First-principles data

α-cristobalite SiO2(101) slab with single (Q3) silanols at a coverage of 4.9 nm⁻², C atom (bonded to 3 H and O; one of 3 alike) of intact adsorbed Al(OMe)3, coverage 0.61 per nm²; HSE06 ΔSCF on r2SCAN+rVV10 geometries (remark: not checked against measurements); core-level C 1s binding-energy shift (relative to C bonded to 3 H and O in gaseous Al(OMe)3) -0.40 eV